Simulation summary

* FeLiSi (space group P2₁/m): r²SCAN+rVV10 site magnetic moment (max.) 2.24 μB, μ0M 0.00 T, modulus of the electron spin polarization P(EF) 0.0 %, magnetic energy difference ΔE = E_other − EFM (lowest-energy other order) -52.6 meV per magnetic atom
* vacancy-ordered double perovskite cesium hexabromopalladate(IV): r²SCAN+rVV10 mass density 4.80 g/cm3, energy relative to competing phases -57 meV/atom, cohesive energy per atom 2.85 eV/atom